Formula & Symmetry & System & Method & Remark & Result \\
\hline
ZrTa$_{5}$C$_{6}$ & P$\bar{3}$m1, No. 164 & - & PBEsol & - & D(E) averaged from about 0.4 eV below to about 0.4 eV above E$_{F}$ 0.304 states/eV per atom \\
Pu2C3-type yttrium sesquicarbide & - & -1.5% axial strain in the [111] direction & LDA & - & D(E) averaged from about 0.4 eV below to about 0.4 eV above E$_{F}$ 0.338 states/eV per atom \\
HgSn2ZnO4 & P4/nmm & - & rVV10 & - & D(E) averaged from about 0.4 eV below to about 0.4 eV above E$_{F}$ 0.202 states/eV per atom \\
TaSiC$_{2}$ & P3m1, No. 156 & P3m1 chemical order, 38% hetero-pairs & PBE & - & D(E) averaged from about 0.4 eV below to about 0.4 eV above E$_{F}$ 0.322 states/eV per atom; energy difference ΔE with respect to the P3m1 arrangement having 25% dissimilar-atom pairs 42.24 meV per atom \\
Hf$_{4}$CN$_{3}$ & Pmmm, No. 47 & under an applied pressure of 3 GPa & r2SCAN & - & D(E) averaged from about 0.4 eV below to about 0.4 eV above E$_{F}$ 0.261 states/eV per atom \\
Ag$_{11}$CuSn$_{4}$ & Pmm2, No. 25 & (001) plane strained biaxially by +1.2% & LDA & doubtful: the k-mesh, or the interpolation on it, may be too coarse & D(E) averaged from about 0.4 eV below to about 0.4 eV above E$_{F}$ 0.250 states/eV per atom \\
AlGaNAs & Pm & - & PBEsol & - & D(E) averaged from about 0.4 eV below to about 0.4 eV above E$_{F}$ 0.123 states/eV per atom; energy difference ΔE with respect to the Cm arrangement having 67% dissimilar-atom pairs -28.26 meV per atom \\
rhombohedral antimony & - & initial space group R$\bar{3}$m & r2SCAN+SOC & doubtful & D(E) averaged from about 0.4 eV below to about 0.4 eV above E$_{F}$ 0.176 states/eV per atom \\